First-principles data

In4YN5 (No. 87), biaxial ε∥ = +1.5%, (001) plane; PET-MAD-S 1.6 (machine-learned potential); elastic strain energy 5.029 meV atom⁻¹; mean in-plane stress σ∥ (positive = tensile) 3.998 GPa
ordered W0.75Mo0.25B2 (No. 156), under uniaxial strain of +0.8% in the [0001] direction; MACE-MPA-0 (machine-learned potential); elastic strain energy 0.898 meV atom⁻¹; uniaxial normal stress (compression negative) 3.849 GPa
RbCsGe2Cl6 (No. 6), under uniaxial strain of -0.8% in the [100] direction; PBEsol; elastic strain energy 0.207 meV atom⁻¹; uniaxial normal stress (compression negative) -0.127 GPa
NiCo2Pd (No. 11), biaxial ε∥ = -1%, (100) plane; EAM (force field); elastic strain energy 1.912 meV atom⁻¹; mean in-plane stress σ∥ (positive = tensile) -2.514 GPa
Al2YScN4 (No. 10), -4.5% biaxial strain in (010), no Poisson relaxation; SevenNet-0+D3(BJ) (machine-learned potential); elastic strain energy 78.20 meV atom⁻¹; mean in-plane stress σ∥ (positive = tensile) -27.57 GPa
Ga3As2Sb (No. 44), biaxial ε∥ = +1.5%, (001) plane; PBEsol; elastic strain energy 3.186 meV atom⁻¹; mean in-plane stress σ∥ (positive = tensile) 1.423 GPa
CuAgS (No. 63), biaxial ε∥ = -3.6%, (010) plane; PBEsol+D3(BJ) (remark: doubtful: it relaxed to a cell whose proportions differ from the given one's by over 8%); elastic strain energy 13.36 meV atom⁻¹; mean in-plane stress σ∥ (positive = tensile) -3.713 GPa
51R-SiC, biaxial ε∥ = +0.5%, (0001) plane; PBEsol; elastic strain energy 0.927 meV atom⁻¹; mean in-plane stress σ∥ (positive = tensile) 2.921 GPa
Si (No. 12), biaxial ε∥ = +1.6%, (001) plane; modified Tersoff (force field); elastic strain energy 5.483 meV atom⁻¹; mean in-plane stress σ∥ (positive = tensile) 2.612 GPa
WSnO5 (No. 31), biaxial ε∥ = -1.5%, (010) plane; PBEsol; elastic strain energy 8.566 meV atom⁻¹; mean in-plane stress σ∥ (positive = tensile) -6.337 GPa
ordered MoS1.5Se0.5 (No. 156), biaxial ε∥ = -3%, (0001) plane; PET-OMAD-S+D3(BJ) (machine-learned potential); elastic strain energy 28.86 meV atom⁻¹; mean in-plane stress σ∥ (positive = tensile) -9.492 GPa
PbHgO3 (No. 155), biaxial ε∥ = -1%, (0001) plane; r²SCAN; elastic strain energy 2.283 meV atom⁻¹; mean in-plane stress σ∥ (positive = tensile) -2.330 GPa